{"compound": "LiSc2OsO6", "space_group": "P21/c", "method": "PBEsol", "mean distance from the Sc site to its 8 nearest neighbours [Å]": 2.320}